Computed values

La3Ta2N6 [I4/mmm] by r²SCAN => Drude plasma energy 2.8 eV, rms Fermi velocity √⟨v_F²⟩ 0.64 ×10⁶ m/s, D(E_F) including both spins 0.11 per eV per atom, electron-phonon interaction constant λ_el-ph 0.38, transport EPC parameter 0.37, phonon energy at which the cumulative transport electron-phonon coupling reaches half its total 29 meV
HfZnGaAl [Pmmm] by PBEsol + spin-orbit coupling => plasma frequency along the a axis 6.1 eV, plasma frequency along the b axis 5.7 eV, ω_p (E ∥ c) 5.8 eV
beta-zirconium monosilicide [Cmcm] by r²SCAN => plasma frequency along the a axis 3.4 eV, plasma frequency along the b axis 3.6 eV, ω_p (E ∥ c) 4.0 eV
MgZrBi [P4/nmm] by PBEsol + spin-orbit coupling => Drude plasma energy 2.8 eV, rms Fermi velocity √⟨v_F²⟩ 0.54 ×10⁶ m/s, D(E_F) including both spins 0.24 per eV per atom, electron-phonon interaction constant λ_el-ph 0.10, transport EPC parameter 0.11, phonon energy at which the cumulative transport electron-phonon coupling reaches half its total 19 meV